## Pd3Ag2As2 [C2/m, monoclinic]
r²SCAN results
Bader volume averaged over Pd sites: 16.1 Å³
Bader volume averaged over Ag sites: 17.5 Å³
Bader volume averaged over As sites: 17.8 Å³

## Pr3Cu3Sb4 [I-43d, cubic]
r²SCAN results
Bader volume averaged over Pr sites: 20.8 Å³
Bader volume averaged over Cu sites: 16.2 Å³
Bader volume averaged over Sb sites: 31.1 Å³

## Y2NbB6 [P6/mmm]
r²SCAN results
Bader volume averaged over Y sites: 12.5 Å³
Bader volume averaged over Nb sites: 13.6 Å³
Bader volume averaged over B sites: 10.0 Å³

## CeNbGe3 [P6_3/mmc, hexagonal]
r²SCAN results
Bader volume averaged over Ce sites: 20.9 Å³
Bader volume averaged over Nb sites: 15.9 Å³
Bader volume averaged over Ge sites: 21.7 Å³

## cerium fluorocarbonate [P-62c, hexagonal]
r2SCAN+U results
Bader volume averaged over Ce sites: 16.4 Å³
Bader volume averaged over C sites: 2.9 Å³
Bader volume averaged over O sites: 13.4 Å³
Bader volume averaged over F sites: 12.0 Å³

## Rh2SbAs [P21/m]
r²SCAN results
Bader volume averaged over Rh sites: 16.5 Å³
Bader volume averaged over Sb sites: 19.1 Å³
Bader volume averaged over As sites: 16.5 Å³

## Ta4Nb3Au2 [C2/m]
r²SCAN results
Bader volume averaged over Ta sites: 17.1 Å³
Bader volume averaged over Nb sites: 16.0 Å³
Bader volume averaged over Au sites: 22.0 Å³

## Ba2PdPt3Ge4 [P-4m2]
r²SCAN results
Bader volume averaged over Ba sites: 23.6 Å³
Bader volume averaged over Pd sites: 20.2 Å³
Bader volume averaged over Pt sites: 24.3 Å³
Bader volume averaged over Ge sites: 17.2 Å³

## SrAu4Sn6 [I-42m, tetragonal]
r²SCAN results
Bader volume averaged over Sr sites: 20.1 Å³
Bader volume averaged over Au sites: 27.7 Å³
Bader volume averaged over Sn sites: 25.9 Å³

## Mo2RhPt6 [C2/m, monoclinic]
r²SCAN results
Bader volume averaged over Mo sites: 12.2 Å³
Bader volume averaged over Rh sites: 14.1 Å³
Bader volume averaged over Pt sites: 16.1 Å³

## Gd3YO6 [R-3, rhombohedral]
r²SCAN results
Bader volume averaged over Gd sites: 15.5 Å³
Bader volume averaged over Y sites: 12.3 Å³
Bader volume averaged over O sites: 16.2 Å³

## TiIr2Zn [Fm-3m]
r²SCAN results
Bader volume averaged over Ti sites: 8.4 Å³
Bader volume averaged over Ir sites: 19.0 Å³
Bader volume averaged over Zn sites: 9.9 Å³

## K2Cu2Cl7 [P-1, triclinic]
r2SCAN+rVV10 results
Bader volume averaged over K sites: 20.3 Å³
Bader volume averaged over Cu sites: 11.2 Å³
Bader volume averaged over Cl sites: 28.4 Å³

## PtAu2 [I4/mmm, tetragonal]
r²SCAN results
Bader volume averaged over Pt sites: 16.7 Å³
Bader volume averaged over Au sites: 16.7 Å³

## TiAu2 [I4/mmm, tetragonal]
r²SCAN results
Bader volume averaged over Ti sites: 10.1 Å³
Bader volume averaged over Au sites: 20.3 Å³

## C8H8O4Zn [P-1, triclinic]
r2SCAN+rVV10 results
Bader volume averaged over Zn sites: 11.2 Å³
Bader volume averaged over H sites: 6.7 Å³
Bader volume averaged over C sites: 7.8 Å³
Bader volume averaged over O sites: 16.0 Å³

## VSiO(PO4)2 [P4/ncc, tetragonal]
r2SCAN+U results
Bader volume averaged over V sites: 7.5 Å³
Bader volume averaged over Si sites: 2.7 Å³
Bader volume averaged over P sites: 2.7 Å³
Bader volume averaged over O sites: 15.5 Å³

## EuRuB [P4/nmm]
r2SCAN+rVV10 results
Bader volume averaged over Eu sites: 30.8 Å³
Bader volume averaged over Ru sites: 17.5 Å³
Bader volume averaged over B sites: 12.6 Å³

## C26H30I6N4S2 [P-1, triclinic]
r2SCAN+rVV10 results
Bader volume averaged over C sites: 9.4 Å³
Bader volume averaged over H sites: 6.5 Å³
Bader volume averaged over N sites: 12.4 Å³
Bader volume averaged over S sites: 22.7 Å³
Bader volume averaged over I sites: 47.9 Å³

## Ca3Rh2Sb3 [Cmcm, orthorhombic]
r²SCAN results
Bader volume averaged over Ca sites: 14.5 Å³
Bader volume averaged over Rh sites: 25.7 Å³
Bader volume averaged over Sb sites: 32.0 Å³

## La5ZnTe4 [I4/m, tetragonal]
r2SCAN+rVV10 results
Bader volume averaged over La sites: 25.3 Å³
Bader volume averaged over Zn sites: 36.8 Å³
Bader volume averaged over Te sites: 42.1 Å³

## K5AuO2Br2 [Pbam, orthorhombic]
r2SCAN+rVV10 results
Bader volume averaged over K sites: 20.6 Å³
Bader volume averaged over Au sites: 30.6 Å³
Bader volume averaged over O sites: 16.7 Å³
Bader volume averaged over Br sites: 43.3 Å³

## PtAgZn2 [Pmmm]
r²SCAN results
Bader volume averaged over Pt sites: 19.1 Å³
Bader volume averaged over Ag sites: 17.1 Å³
Bader volume averaged over Zn sites: 11.6 Å³

## CoCrO4 [Cmcm]
r2SCAN+U results
Bader volume averaged over Co sites: 8.9 Å³
Bader volume averaged over Cr sites: 7.2 Å³
Bader volume averaged over O sites: 13.8 Å³

## Mg3Zr3N [Fd-3m, cubic]
r²SCAN results
Bader volume averaged over Mg sites: 9.5 Å³
Bader volume averaged over Zr sites: 26.6 Å³
Bader volume averaged over N sites: 13.9 Å³

## MgPd6Pt5 [Cmmm]
r²SCAN results
Bader volume averaged over Mg sites: 5.1 Å³
Bader volume averaged over Pd sites: 15.0 Å³
Bader volume averaged over Pt sites: 17.2 Å³

## La3P2Te [P-3m1, trigonal]
r2SCAN+rVV10 results
Bader volume averaged over La sites: 23.1 Å³
Bader volume averaged over P sites: 33.0 Å³
Bader volume averaged over Te sites: 41.9 Å³

## Na3Sc3CrSe8 [R-3m, rhombohedral]
r²SCAN results
Bader volume averaged over Na sites: 9.5 Å³
Bader volume averaged over Sc sites: 10.6 Å³
Bader volume averaged over Cr sites: 11.0 Å³
Bader volume averaged over Se sites: 35.2 Å³

## CaNi2Ga9 [P6/mmm]
r²SCAN results
Bader volume averaged over Ca sites: 16.0 Å³
Bader volume averaged over Ni sites: 13.5 Å³
Bader volume averaged over Ga sites: 18.0 Å³

## TlBaVO4 [Pnma, orthorhombic]
r²SCAN results
Bader volume averaged over Tl sites: 27.8 Å³
Bader volume averaged over Ba sites: 23.7 Å³
Bader volume averaged over V sites: 7.3 Å³
Bader volume averaged over O sites: 15.8 Å³

## Ba3Au2Zn2Sb4 [P-3m1, trigonal]
r2SCAN+rVV10 results
Bader volume averaged over Ba sites: 27.8 Å³
Bader volume averaged over Au sites: 29.6 Å³
Bader volume averaged over Zn sites: 19.7 Å³
Bader volume averaged over Sb sites: 36.9 Å³

## C8H16N2O4 [P2_1, monoclinic]
r2SCAN+rVV10 results
Bader volume averaged over C sites: 7.2 Å³
Bader volume averaged over H sites: 5.5 Å³
Bader volume averaged over O sites: 16.6 Å³
Bader volume averaged over N sites: 12.9 Å³